Simulation summary

According to HSE06, RbTaO$_3$ (rubidium tantalate) (Amm2) has a computed minimum direct band gap of 4.475 eV.